{"compound": "PuCuAl", "space_group": "Imma", "method": "r2SCAN", "net magnetic moment [μB/atom]": 0.00}
{"compound": "tetragonal Bi4TlAu2(100) surface", "space_group": "P4_2/mnm, No. 136", "method": "r2SCAN+rVV10", "surface energy [J/m2]": 0.41}
{"compound": "Ag2HgSnS4", "space_group": "Pmn21", "system": "(010) surface", "method": "r2SCAN+rVV10", "ionization energy [eV]": 5.63}
{"compound": "orthorhombic CrDySe3", "space_group": "Pnma, No. 62", "method": "r2SCAN+rVV10", "remark": "4f moments left out; the magnetic order is undecided", "largest atomic moment [μB]": 2.87, "magnetisation [T]": 0.00, "lead of parallel spins over the best other order [meV per magnetic atom]": -1}
{"compound": "rhombohedral Sc8CoGd7O16", "space_group": "R-3m, No. 166", "method": "HSE06", "formation energy [eV/atom]": -2.80}
{"compound": "tetragonal GaCd2CuTe4", "space_group": "I-42m, No. 121", "method": "HSE06 with spin-orbit coupling where it matters, averaged at 300 K, over all directions", "mean hole mass in HSE06 [mₑ]": 0.46}
{"compound": "triclinic Sc5Se7", "space_group": "P-1, No. 2", "method": "r2SCAN+rVV10", "volume [Å³/atom]": 23.0}
{"compound": "cubic GaIn7P8", "space_group": "F-43m, No. 216", "method": "G0W0@r2SCAN", "theoretical band gap by G0W0 [eV]": 1.46}
{"compound": "monoclinic SnZnCu2Te2Se2", "space_group": "C2, No. 5", "method": "HSE06+D3", "theoretical least direct gap [eV]": 0.78, "theoretical band gap with spin-orbit coupling [eV]": 0.63, "density [g/cm³]": 6.06, "energy above competing phases [meV/atom]": 23}
{"compound": "tetragonal PtV(100) surface", "space_group": "P4/mmm, No. 123", "method": "r2SCAN", "work function [eV]": 4.39}
{"compound": "rhombohedral Ga2Li3", "space_group": "R-3m, No. 166", "method": "r2SCAN", "formation energy [eV/atom]": -0.35}
{"compound": "triclinic Ga2SeS5", "space_group": "P1, No. 1", "method": "r2SCAN+rVV10", "volume [Å³/atom]": 24.2}
{"compound": "Ni5S8", "space_group": "F-43m", "method": "PBEsol", "bulk modulus [GPa]": 86}
{"compound": "AgZnInSe3", "space_group": "I-42d", "method": "r2SCAN+rVV10", "net magnetic moment [μB/atom]": 0.00}
{"compound": "monoclinic gallium(III) sulfide", "system": "Mn interstitial", "method": "r2SCAN", "volume that one added Mn atom takes up [Å³]": 20.7, "change of the cell's net moment with one Mn atom added [μB]": 3.33}
{"compound": "orthorhombic BiAlCdTe(010) surface", "space_group": "Pmn2_1, No. 31", "method": "r2SCAN+rVV10", "ionization energy [eV]": 4.76}
{"compound": "tetragonal BiSn2Sr5(112) surface", "space_group": "I4/mcm, No. 140", "method": "r2SCAN", "work function [eV]": 2.33}
{"compound": "Li2CdSiTe4", "space_group": "I-42m", "method": "r2SCAN+rVV10", "density [g/cm³]": 4.61, "energy above competing phases [meV/atom]": 10, "cohesive energy [eV/atom]": 3.03}
{"compound": "orthorhombic Ag3BaF6(021) surface", "space_group": "Cmmm, No. 65", "method": "r2SCAN", "surface energy [J/m2]": 0.22}
{"compound": "monoclinic MgCu2SiSe3S", "space_group": "Cm, No. 8", "method": "r2SCAN", "volume [Å³/atom]": 21.0}
{"compound": "orthorhombic CoNbAs", "space_group": "Pnma, No. 62", "method": "PBEsol", "density [g/cm³]": 9.22, "energy above competing phases [meV/atom]": -97, "states at Fermi level [per eV per atom]": 0.77}
{"compound": "orthorhombic MgNa2Si2O6", "space_group": "Fdd2, No. 43", "method": "r2SCAN", "formation energy [eV/atom]": -2.78}
{"compound": "orthorhombic MnSr2As2", "space_group": "Cmc2_1, No. 36", "method": "r2SCAN+rVV10", "mean surface energy of the equilibrium shape [J/m²]": 0.91}
{"compound": "rhombohedral Mg2SeS", "space_group": "R-3m, No. 166", "method": "r2SCAN", "density [g/cm³]": 3.48, "energy above competing phases [meV/atom]": 19, "cohesive energy [eV/atom]": 3.78}